CaAg2S2 [P-3m1], at 5 GPa / LDA / hole effective mass (harmonic mean over directions) 0.344 mₑ / median optical transition energy 4.760 eV
Mg1 S4 Ta2 [Imm2, orthorhombic] / r²SCAN / mean atomic volume 18 Å^3/atom
Ba1 Pb1 Sr1 [P4/nmm, tetragonal], in the BaCaPb lattice / r²SCAN / second-order elastic constant C44 11.26 GPa / Poisson's ratio (Voigt–Reuss–Hill average) 0.298 / longitudinal sound speed in the polycrystalline material 2.946 km s⁻¹ / transverse wave speed cT in a polycrystalline solid 1.579 km s⁻¹ / Debye temperature from elastic wave velocities 153.8 K
Fe2CrCSn [P4/mmm], -2% biaxial strain in the (001) plane / r²SCAN (remark: doubtful) / mean atomic volume 12 Å^3/atom
HfVAg [P4/nmm] / HSE06 / calculated band gap 0.0 eV
Cu5 Ni2 Pt1 [I4/mmm, tetragonal] / rev-vdW-DF2 / D(E) averaged from about 0.2 eV below to about 0.2 eV above EF 0.792 states/eV per atom
Fe1 Ni4 Y1 [F-43m, cubic] / r²SCAN / mean atomic volume 13 Å^3/atom
La1 Li1 Te2 [R-3m, rhombohedral] / r²SCAN / Debye temperature from elastic wave velocities 183.3 K
Cu1 Fe3 Pt4 [P4/mmm, tetragonal] / MVS / magnetization M 1.4 Bohr magnetons per atom
VRh [P4/mmm], at 12 GPa / r²SCAN / D(E) averaged from about 0.2 eV below to about 0.2 eV above EF 0.983 states/eV per atom / avg. Fermi velocity vF 4.784 10⁵ m/s
Ca1 Co2 Ga2 [I4/mmm, tetragonal], in the CaCo₂Si₂ lattice / PET-OMat-S (machine-learned potential) / shear modulus (VRH average) 34.34 GPa / Hill-averaged Young's modulus 95.14 GPa / second-order elastic constant C11 158.1 GPa / second-order elastic constant C12 115.3 GPa / second-order elastic constant C13 131.7 GPa / second-order elastic constant C33 186.2 GPa
SrPtH4 [Immm] / HISS (remark: without LO-TO splitting) / ω_max(Γ) 2205 cm-1
Mo2 Ni1 Si2 [C2/m, monoclinic], uniaxial ε_[001] = +2%, ε⊥ = 0 / OFR2 / calculated band gap 0.0 eV
N1 Nb1 Ti3 [Pm-3m, cubic], in the Hf₃NbN lattice / HSE06 / calculated band gap 0.0 eV
Ag4 Co1 [Ibam, orthorhombic], under uniaxial strain of +0.75% in the [100] direction / PBEsol / magnetization M 0.3 Bohr magnetons per atom
Al2 Mn1 V1 [P4/mmm, tetragonal], (001) biaxial strain, ε = -3% / PBEsol+SOC / calculated band gap 0.0 eV